DFT results

## K2Ag2ThS4 (C2/m), under uniaxial strain of -1.6% in the [100] direction
r²SCAN results
volume per atom: 25 Å^3/atom